* amorphous GaZnO_x (Ga/Zn = 1/5), Zn atom (bonded to 4 O; 3.08 Å from the defect) at interstitial H (charge -1; as a hydroxyl; nearest metals Zn at 2.4 Å, Zn at 2.5 Å, Zn at 2.5 Å, Zn at 2.8 Å and Zn at 3.1 Å): r2SCAN meta-GGA (remark: not checked against measurements; a learned potential made the glass; it may ionize in a larger cell; metals trap two of the electrons, and in HSE06 such forms are almost never as stable as charge +1; without the cell's charged background, about 0.2 eV higher per unit of positive charge; with the core hole its sign may differ) initial-state chemical shift of the Zn 1s binding energy from its mean in the defect-free film -0.31 eV, initial-state Zn 1s core-level binding energy shift relative to the same atom in the defect-free structure -0.13 eV
* initially clean Si(100)-p(2×2) with buckled dimers after adsorption of 5.1 I atoms per nm², 1.18 nm² cell: r2SCAN+rVV10 mean Bader charge before modification of surface Si bonded to 1 I of the added atoms -0.01 e, avg. Bader partial charge, surface Si carrying 1 added I, after modification 0.47 e, initial mean bond distance to back-bonded Si neighbours, intact bonds, for surface Si that takes up 1 added I 2.352 Å, average length of the unbroken Si–Si back bonds after surface modification, for surface Si atoms with 1 added I attached 2.377 Å
* wurtzite AlN (space group P63mc), Y on Al's site next to interstitial N, charge +3: r2SCAN meta-GGA (remark: such values missed their lab check, which had only other elements; an unsure alignment) initial-state Al 2p core-level shift ΔE_B with respect to the perfect crystal for the atom at 5.3 Å from the defect centre 1.80 eV
* the aqueous cleavage of the Ge-O bond of Ge(OH)3-OGe(OH)3 (a cluster model of GeO2) by F⁻, 2 further explicit waters, etchant at 1 mol/L, associative path: PBE0-D3(BJ)/SMD//B3LYP-D4 (remark: this method missed its lab check; the change with temperature is unreliable) log10 of the pseudo-first-order Eyring rate constant per bond in s⁻¹ at 80 °C and 1 mol/L etchant 4.9
* Ru (space group #225), in tension along [211], other stresses relaxed: r2SCAN meta-GGA (remark: past the first instability in r2SCAN) stored elastic energy at 7.5% elongation 101.3 meV per atom, stored elastic energy at 10% elongation 170.4 meV per atom, stored elastic energy at 12.5% elongation 250.8 meV per atom, stored elastic energy at 15% elongation 338.9 meV per atom, stored elastic energy at 17.5% elongation 431.2 meV per atom, stored elastic energy at 19% elongation 485.8 meV per atom
* reconstructed OH-terminated amorphous InGaZnO4 surface with 5.2 HF/nm² added, recoil ejection of F from the surface, kick along the outward normal to the F atom, which has 1 F-Zn bond to the surface and lies 0.69 Å below the highest atom, 1.16 nm² cell at 0 K: PBEsol on r2SCAN geometries (remark: not checked against measurements; a learned potential made the glass) energy cost of removing a neutral fluorine atom with all atomic positions fixed 6.06 eV
* In-site-doped InP (F-43m) with 6.1×10²⁰ Zr atoms per cm³ (3.12% of that sublattice), periodic array of neutral dopants, at the undoped r2SCAN+rVV10 lattice, site symmetry -42m, no spin-orbit coupling: TASK on r2SCAN geometries (remark: not checked against measurements; another form is close in energy, and other methods may prefer it) mean energy of the lowest Zr d resonance in the majority spin channel of the conduction band relative to the VBM 2.04 eV, bottom of the lowest majority-spin Zr d level in the conduction band, above the valence band edge 1.97 eV, top of the lowest Zr d level in the majority-spin channel of the conduction band above the valence band maximum 2.13 eV, occupation of the lowest majority-spin Zr d state in the CB 0.0 %, share on Zr of the lowest majority-spin Zr d level in the conduction band 63 %
* gas-phase formation of WO(SiCl3)Cl3 and SiCl4 from WOCl4 and Si2Cl6 by silylation: ωB97X-D3(BJ) ΔS_rxn at 298 K and 1 bar -1.3 J/(mol K), ΔZPE of reaction 0.5 kJ/mol
* Al7BN8 (space group #8), substitutional Gd impurity at the B site (GdB), an ordered alloy: HSE06 hybrid DFT (remark: this charge state isn't settled) Gd–N nearest-neighbour bond length for charge 0 2.22 Å, gadolinium displacement from the lattice site in the 0 charge state 0.17 Å, Gd–N nearest-neighbour bond length for charge -2 2.20 Å, gadolinium displacement from the lattice site in the -2 charge state 0.14 Å
* BN (space group P63mc), (10-10) surface, wurtzite structure, 19.8 Å slab, relaxed in the 1×1 cell, cut between atomic planes 1.47 Å apart, with B and N outermost on both sides: r2SCAN meta-GGA (remark: may be a surface state) energy to raise an electron from the highest filled state to the vacuum level 6.59 eV
* Co(acac)2 adsorbed on Co/Si-terminated CoSi(100) precovered with 6.4 Cl per nm², 1.56 nm² cell, acac: acetylacetonate: rev-vdW-DF2 net Bader charge of the adsorbate 0.51 e, work function change upon adsorption, ΔΦ -1.10 eV, highest adsorbate normal-mode frequency (harmonic approximation) 3121 1/cm
* layer of adsorbed NH2 on the Al/Cu-terminated (101) facet of θ-CuAl2, 1.41 nm² cell: rev-vdW-DF2 electron work function at a surface coverage of 0.7 nm⁻² 4.29 eV, q_Bader per adsorbate (average, 0.7 nm⁻²) -0.69 e, electron work function at a surface coverage of 7.1 nm⁻² 2.65 eV, q_Bader per adsorbate (average, 7.1 nm⁻²) -0.81 e
* gaseous W(PF3)4, name: tetrakis(trifluorophosphine)tungsten: ωB97X-D3(BJ) zero-point vibrational energy 1.190 eV
* aqueous [CoBr(H2O)5]²⁺, octahedral, singlet: B3LYP-D4/C-PCM with no outer waters (remark: a species may have a lower form) Co–Br bond distance 2.375 Å, shortest Co–OH2 bond length 1.920 Å, longest Co–water bond distance 1.975 Å
* 3C-CSi (space group #216), substitutional Au impurity at the C site (AuC), charge +2, 1 unpaired electron: r2SCAN meta-GGA (remark: rough, as its electronic state depends on the k-points; its structure depends on the supercell's size) d(Au–Si) for the 4 closest Si atoms 2.30 Å, Au–Si bond-stretching force constant (4 nearest Si neighbours) 11.0 eV/Å²
* reaction Rh(CH2CHCH2)(CO)2* → Rh(CO)2* + CH2CHCH2* on Si-terminated MnP-type RhSi(011) (axes b < a < c) precovered with 3.8 N(CH3)2 per nm², 1.58 nm² cell: rev-vdW-DF2 (remark: the saddle is mainly another motion than the bond's breaking) breaking Rh-C bond distance at the TS 3.44 Å, imaginary frequency of the transition state (magnitude, rigid slab) 100 1/cm, net Bader charge on the adsorbate in the activated complex -1.41 e, ΔZPE‡ (forward) -0.06 eV
* (0001)-oriented α-Al2O3 with a bare surface, band of the C-H stretch of CH3 bonded to Si (the lower in wavenumber of 2 such; one mode per cell) at the reacting site after the step SiMe3Cl → SiMe3* + Cl*, 1.4 nm² cell: r2SCAN+rVV10 (remark: other bonds also changed, which the equation doesn't show; the product may have lower forms) average interatomic distance in the bonds that stretch 1.115 Å, longitudinal interatomic force constant (Cartesian IFC) of the bond 25.3 eV/Å²
* m-ZrO2(-111) (hydroxylated, 4.5 bridging OH per nm²), ordered monolayer of the silanetriol C12H28O3Si (O-H* + R-Si(OH)3 → O-Si(OH)2R* + H2O, R = dodecyl), 2.25 molecules per nm², 1 per cell: rev-vdW-DF2 (remark: this kind of calculation missed its lab check; such changes were mostly too negative; the silanes aren't cross-linked; protons moved, so the layer isn't quite the equation's product; includes a rearrangement of the surface) WF shift vs. uncoated substrate (flat-band vacuum-level step) -0.64 eV
* amorphous InZnO_x (In/Zn = 2/1), metal with a share of the trapped electrons at an O vacancy (charge 0): LAK on r2SCAN geometries (remark: such values missed their lab check, which had only other elements; a learned potential made the glass; some sites may ionize in a larger cell; some sites aren't minima in HSE06; some sites include a lasting rearrangement of the glass) mean absolute nuclear quadrupole coupling constant C_Q of indium-115 across the 3 sites with 5 bonded oxygen neighbours 133 MHz
* GaN, vacancy–Mg complex (VN–MgGa), net spin 1 μB at charge +1 and 0 μB at charge 0: DD-r2SCAN (remark: one charge is never the lowest (negative U)) ΔQ in the one-dimensional configuration coordinate diagram (+1/0) 3.61 amu^½ Å, maximum ionic displacement between the +1 and 0 charge states 0.26 Å
* amorphous In-Ga oxide (In:Ga = 2:1), O atom (bonded to 3 In and 1 Ga; 3.09 Å from the defect) at an O vacancy (charge 0; the missing O was bonded to 4 In; nearest metals In at 1.6 Å, In at 2.2 Å, In at 2.2 Å, In at 2.6 Å and In at 3.6 Å): HSE06 on r2SCAN geometries (remark: such values missed their lab check; a learned potential made the glass) oxygen-17 quadrupolar coupling C_Q 3.04 MHz
* CCHCH2CHCCHCHC(ads) → CCHCHCHCCHCHC(ads) + H(ads) on the Pt(111) surface: rev-vdW-DF2 (remark: this method missed its lab check) activation barrier relative to the adsorbed reactant 1.07 eV
* amorphous InZnO_x (In/Zn = 1/3), In atom (bonded to 5 O at 2.10 to 2.24 Å), defect-free, quenched sample 6: r2SCAN meta-GGA (remark: such values missed their lab check, which had only other elements; a learned potential made the glass) ¹¹⁵In quadrupole coupling C_Q (eQV_zz/h) 92 MHz, quadrupolar asymmetry parameter η_Q 0.40
* amorphous InGaO_x (In/Ga = 1/5), Ga atom (bonded to 5 O; 3.91 Å from the defect) at an O vacancy with one H 2.8 Å away (charge -1; as H on metal; the missing O was bonded to 3 Ga; the metals nearest to the vacant site are Ga at 1.5 Å, Ga at 1.7 Å, Ga at 2.2 Å, Ga at 3.2 Å and Ga at 3.3 Å): LAK on r2SCAN geometries (remark: such values missed their lab check; a learned potential made the glass; metals trap two of the electrons, and in HSE06 such forms are almost never as stable as charge +1) ⁷¹Ga quadrupolar coupling constant C_Q 8.9 MHz